Simulation summary

## the gas-phase protolysis GeCl4 + HBr → GeBrCl3 + HCl
ωB97X-D3(BJ) results
Ge-Cl distance (reacting bond in the first reactant): 2.11 Å
Ge-Cl Mayer bond order (reacting bond in the first reactant): 1.12
Hirshfeld charge on the Ge in the first reactant: 0.42 e
H-Br distance (reacting bond in the second reactant): 1.42 Å
H-Br Mayer bond order (reacting bond in the second reactant): 0.99